## WSSe (Pm), +1.5% uniaxial strain along [001]
PET-MAD-S 1.6+D3(BJ) (machine-learned potential) results
cell volume per atom: 19.6 Å³ per atom

## K₂NaBi (P6₃/mmc)
BEEF-vdW results
C44: 7.06 GPa
ν (Hill average): 0.225
polycrystalline longitudinal sound velocity: 2.776 km s⁻¹
aggregate shear-wave velocity V_S: 1.653 km s⁻¹
Debye temperature from elastic constants: 156.4 K